tetragonal BaMg$_2$AuZn (I4mm, No. 107) / PET-OMat-S (machine-learned potential) / volume per atom: 26.1 Å^3/atom
BaPdCuGa2 (P4/nmm) / PET-OMat-S (machine-learned potential) / volume per atom: 21.6 Å^3/atom
monoclinic Sr$_2$IrNiGa$_4$ (Pm, No. 6) / DFT (r2SCAN) / volume per atom: 20.8 Å^3/atom
orthorhombic Fe$_3$Ni$_3$Pt$_8$In$_2$ (Fmm2, No. 42) / MACE-MPA-0 (machine-learned potential) / volume per atom: 14.8 Å^3/atom
orthorhombic Mn$_3$Ir$_3$Co$_3$PbSi$_2$ (Imm2, No. 44) / MACE-MPA-0 (machine-learned potential) / volume per atom: 13.6 Å^3/atom
tetragonal Ni$_4$Si (I4/m, No. 87) / PET-OMAD-S (machine-learned potential) / volume per atom: 10.4 Å^3/atom
tetragonal BaLa$_2$O$_2$ (I4/mmm, No. 139) / DFT (r2SCAN) / volume per atom: 34.7 Å^3/atom
tetragonal ordered Mg$_{0.25}$Hg$_{0.25}$Zn$_{0.5}$Se (I$\bar{4}$, No. 82) / hybrid DFT (HSE06) / volume per atom: 25.4 Å^3/atom